r2SCAN gives a Zn atom (bonded to 4 O; 2.33 Å from the defect) at interstitial H (charge -1; as a hydroxyl; nearest metals In at 2.2 Å, Zn at 2.3 Å, Zn at 2.3 Å, Zn at 2.5 Å and Zn at 2.8 Å) in amorphous oxide of In and Zn in the atomic ratio 1:1 (remark: such values missed their lab check; a learned potential made the glass; it may ionize in a larger cell; metals trap two of the electrons, and in HSE06 such forms are almost never as stable as charge +1) a nuclear quadrupole coupling constant C_Q of ⁶⁷Zn of 27.6 MHz and an asymmetry parameter of the nuclear quadrupole interaction of 0.28.